## Ti4C3Bi in R-3m, neutral Ti vacancy (6-fold site), 32-atom cell
HSE06 hybrid DFT results
density of electronic states g(E) within roughly 0.4 eV on either side of the Fermi level: 0.386 states/eV per atom

## D019 WIr$_3$ in P6$_3$/mmc
r2SCAN+rVV10 results
density of electronic states g(E) within roughly 0.4 eV on either side of the Fermi level: 0.528 states/eV per atom

## Co$_4$Sb$_4$Te$_3$S in P1
OFR2 results
remark: doubtful: the average over energy may be far from the value at the Fermi level itself, and can even change the other way
density of electronic states g(E) within roughly 0.4 eV on either side of the Fermi level: 0.311 states/eV per atom

## 1T'-TaTe$_2$, substitutional Sn impurity at the Te site (site 1 of 3), doped with 2.78% tin
rVV10 results
density of electronic states g(E) within roughly 0.4 eV on either side of the Fermi level: 0.457 states/eV per atom

## A15 Mo$_3$Al in Pm$\bar{3}$n, substitutional Si impurity at the Al site, site fraction 1/8
r2SCAN+SOC results
density of electronic states g(E) within roughly 0.4 eV on either side of the Fermi level: 0.439 states/eV per atom

## Ti$_2$V$_2$C$_3$N in R$\bar{3}$m
GGA-PBEsol results
density of electronic states g(E) within roughly 0.4 eV on either side of the Fermi level: 0.432 states/eV per atom

## ThRuSi3 in I4mm, Al substituting for Si (4-fold site), 1 in 15
GGA-PBEsol results
density of electronic states g(E) within roughly 0.4 eV on either side of the Fermi level: 0.389 states/eV per atom

## ScCu$_4$Al in F$\bar{4}$3m, substitutional Sn impurity at the Al site, site fraction 1/4
GAM results
density of electronic states g(E) within roughly 0.4 eV on either side of the Fermi level: 0.304 states/eV per atom

## Co$_3$PtPd in R3m, neutral missing Co atom (next to 9 Co and 3 Pd), supercell size: 35 atoms
r2SCAN+rVV10 results
density of electronic states g(E) within roughly 0.4 eV on either side of the Fermi level: 0.888 states/eV per atom
spin polarization around the Fermi energy: -66.33 %
cell spin magnetic moment: 43.12 μ_B
highest spin magnetic moment among all atomic sites: 2.131 μ_B

## HfNbPtS6 in P3m1, neutral S-on-Hf antisite, 36-atom cell
DFT-LDA results
density of electronic states g(E) within roughly 0.4 eV on either side of the Fermi level: 0.238 states/eV per atom

## Fe$_3$CoPtNi$_3$ in P4mm, substitutional Li impurity at the Ni site (next to 4 Fe, 4 Ni and 4 Pt), site fraction 1/12
GGA-PBEsol results
density of electronic states g(E) within roughly 0.4 eV on either side of the Fermi level: 0.967 states/eV per atom
spin polarization around the Fermi energy: -30.17 %
cell spin magnetic moment: 45.92 μ_B
highest spin magnetic moment among all atomic sites: 2.683 μ_B

## AuAgIn4 in P4/mmm, Li substituting for Ag, 1 in 4
HSE12 results
density of electronic states g(E) within roughly 0.4 eV on either side of the Fermi level: 0.283 states/eV per atom

## NiCu$_7$Zn$_4$ in P$\bar{1}$, substitutional Au impurity at the Cu site (next to 7 Cu, 2 Ni and 3 Zn), site fraction 1/14
r2SCAN meta-GGA results
density of electronic states g(E) within roughly 0.4 eV on either side of the Fermi level: 0.326 states/eV per atom

## Ba$_2$CaPd$_3$Bi$_4$ in P$\bar{4}$m2
HSE06 hybrid DFT results
density of electronic states g(E) within roughly 0.4 eV on either side of the Fermi level: 0.403 states/eV per atom

## Mg$_6$Ga$_5$N in R$\bar{3}$c, neutral missing Ga atom (10-fold site), supercell size: 24 atoms
GAM results
density of electronic states g(E) within roughly 0.4 eV on either side of the Fermi level: 0.267 states/eV per atom

## In$_4$GaAlSb$_6$ in C2, substitutional Sn impurity at the In site (site 1 of 4), site fraction 1/12
r2SCAN meta-GGA results
density of electronic states g(E) within roughly 0.4 eV on either side of the Fermi level: 0.385 states/eV per atom

## Ti$_2$V$_3$Fe in R$\bar{3}$m, neutral Ti on the vanadium site, supercell size: 24 atoms
SG4 results
density of electronic states g(E) within roughly 0.4 eV on either side of the Fermi level: 1.161 states/eV per atom

## BaAgGa6 in P4/mmm
DFT-LDA results
remark: doubtful: the average over energy may be far from the value at the Fermi level itself, and can even change the other way
density of electronic states g(E) within roughly 0.4 eV on either side of the Fermi level: 0.307 states/eV per atom

## CoSn$_2$ in I4/mcm
rev-vdW-DF2 results
density of electronic states g(E) within roughly 0.4 eV on either side of the Fermi level: 0.552 states/eV per atom

## Ba$_2$CuZnO$_4$ in P4/mmm, neutral H interstitial, supercell size: 32 atoms
HSE06 hybrid DFT results
density of electronic states g(E) within roughly 0.4 eV on either side of the Fermi level: 0.090 states/eV per atom

## Zr$_2$FePt$_9$ in P4/mmm, neutral Fe on the Pt site (site 1 of 4), supercell size: 24 atoms
r2SCAN meta-GGA results
remark: not the ground state
density of electronic states g(E) within roughly 0.4 eV on either side of the Fermi level: 0.367 states/eV per atom
spin polarization around the Fermi energy: -39.70 %
cell spin magnetic moment: 12.96 μ_B
highest spin magnetic moment among all atomic sites: 3.575 μ_B

## Ga$_3$AlN$_3$As in Cm
r2SCAN meta-GGA results
density of electronic states g(E) within roughly 0.4 eV on either side of the Fermi level: 0.031 states/eV per atom

## Cu$_2$Cr$_3$AsS$_8$ in R$\bar{3}$m, neutral Cr on the Cu site, supercell size: 28 atoms
GGA-PBEsol results
density of electronic states g(E) within roughly 0.4 eV on either side of the Fermi level: 0.276 states/eV per atom
spin polarization around the Fermi energy: 73.85 %
cell spin magnetic moment: 19.02 μ_B
highest spin magnetic moment among all atomic sites: 2.706 μ_B

## W$_2$NiCuAl$_4$ in Pmmm
HISS+SOC results
density of electronic states g(E) within roughly 0.4 eV on either side of the Fermi level: 0.324 states/eV per atom

## IrNi$_3$Si$_4$ in R3
r2SCAN meta-GGA results
density of electronic states g(E) within roughly 0.4 eV on either side of the Fermi level: 0.266 states/eV per atom

## CsCl-type CaPd in Pm-3m, neutral Pd vacancy, 32-atom cell
r2SCAN+rVV10 results
density of electronic states g(E) within roughly 0.4 eV on either side of the Fermi level: 0.352 states/eV per atom

## TiRhZn in P$\bar{3}$m1, substitutional Hf impurity at the Ti site, site fraction 1/12
r2SCAN meta-GGA results
density of electronic states g(E) within roughly 0.4 eV on either side of the Fermi level: 0.523 states/eV per atom

## Au$_2$Cu$_3$Zn$_3$ in Pmmm, neutral missing Au atom, supercell size: 32 atoms
r2SCAN+SOC results
density of electronic states g(E) within roughly 0.4 eV on either side of the Fermi level: 0.283 states/eV per atom

## Fe$_8$CoRhPt$_2$ in C2/m
mBEEF results
density of electronic states g(E) within roughly 0.4 eV on either side of the Fermi level: 0.646 states/eV per atom
spin polarization around the Fermi energy: -59.13 %
highest spin magnetic moment among all atomic sites: 3.017 μ_B

## Ag$_7$InSn$_2$ in C2/m
HSE06 hybrid DFT results
density of electronic states g(E) within roughly 0.4 eV on either side of the Fermi level: 0.265 states/eV per atom
mixing energy relative to Ag$_7$Sn$_3$ and Ag$_7$In$_3$ in the C2/m structure: 3.726 meV/atom

## Sr$_2$Pt$_4$Zn$_3$Ga in P$\bar{4}$m2
r2SCAN+SOC results
density of electronic states g(E) within roughly 0.4 eV on either side of the Fermi level: 0.326 states/eV per atom

## Nb3Si5C8 in P3m1
HSEsol results
density of electronic states g(E) within roughly 0.4 eV on either side of the Fermi level: 0.250 states/eV per atom